Simulation summary

Nb5Te4 [I4/m], Re substituting for Nb (12-fold site), 1 in 25 by LDA => mean density of states in a window of roughly ±0.4 eV centred on EF 0.566 states/eV per atom
In3Al2AsSb4 [I-4m2] by r2SCAN => calculated minimum direct band gap 0.448 eV